Simulation summary

formula  space group  theory  orientation-averaged ρλ product [10⁻¹⁶ Ω m²]  resistivity–mean free path product in the basal plane [10⁻¹⁶ Ω m²]  c-axis resistivity scaling figure of merit (ρ<sub>0λ</sub>) [10⁻¹⁶ Ω m²]
CoRu  P4/mmm  PBE  4.022  3.981  4.106